Simulation summary

compound & case & functional & remark & result \\
\hline
Rh thermal ALD on Rh(111) with RhH(CO)$_4$ as the precursor and HCOOH as the co-reactant & doses: 10 Pa for 2 s then 100 Pa for 10 s, with 5 s purges & a mean-field microkinetic model on r2SCAN+rVV10//rev-vdW-DF2 (worse than guessing on published processes) & this model missed its lab check; the model has no sink for the precursor's carbon, so any that stays limits growth; the slab's lower magnetic state isn't used; unlimited, CVD-like growth from an endless supply of gas & net growth per cycle (GPC) of Rh at 300 °C 73000 atoms/nm² \\
hydroxylated m-ZrO$_2$(-111) slab carrying 4.5 bridging OH per nm² & reaction Hacac → acac* + H* (by O-H scission; Hacac = acetylacetone (enol)), 1.33 nm² cell, gas at 10 Pa & transition-state theory on rev-vdW-DF2//r2SCAN+rVV10 & this method missed its lab check on sticking probabilities; a lower path may exist & log10 k$_{fwd}$ (k$_{fwd}$ in s⁻¹, adsorbed reactant) at 250 °C 12.0 \\